DFT results

Q: What does GGA-PBEsol give for the Pd-Au-Sn compound Pd8AuSn2 in Immm?
A: The bulk elastic modulus is 164 GPa.

Task: estimate the optB86b-vdW result for a neutral missing Al atom (site 3 of 6) in Ti-Ni-Ag-Al compound Ti4NiAgAl6 in Imm2 (periodic cell with 24 atoms).
Answer: electronic DOS in a window of about ±0.4 eV centered on the Fermi energy 0.822 states/eV per atom